Computed values

[PBE] I3Li6N [I4/m]: formation enthalpy = -1.0 eV per atom
[rev-vdW-DF2] CGe3Pb2Si2 [Fmm2] (remark: doubtful: it includes the strain energy of another functional's geometry): formation enthalpy = 0.4 eV per atom
[LDA] Mg3Se4Zn [Cm]: formation enthalpy = -1.0 eV per atom
[LAK] HfWSe5 [I4mm] (remark: doubtful: it includes the strain energy of another functional's geometry): formation enthalpy = -0.2 eV per atom
[r²SCAN] Al3SiTi4 [Cmmm]: formation enthalpy = -0.5 eV per atom
[LDA] Mo2S7SeW2 [P3m1] (remark: doubtful: it includes the strain energy of another functional's geometry): formation enthalpy = -1.0 eV per atom
[PBE] Al3Ga3Zr2 [I-4m2] (remark: doubtful: it includes the strain energy of another functional's geometry): formation enthalpy = -0.5 eV per atom
[PBEsol] AlCMo4P2 [P-3m1] (remark: doubtful: it includes the strain energy of another functional's geometry): formation enthalpy = -0.3 eV per atom